Calculations on As2 Co2 Na1 (I4/mmm, tetragonal) with r²SCAN yield a computed bandgap of 0.00 eV. Calculations on C2 Mo1 Pr2 (P42/mnm, tetragonal) with r²SCAN yield a ρ_calc of 7.42 g/cc, an energy relative to competing phases of -4 meV per atom and a density of states at the Fermi energy of 0.47 per eV per atom.